First-principles data

HSEsol predicts that a two-dimensional structure of C (remark: doubtful) has a work function of 4.3 eV.